Computed values

DFT (r2SCAN) gives orthorhombic LiCoSiO4 (Imma) a volume per atom of 8.6 Å³/atom.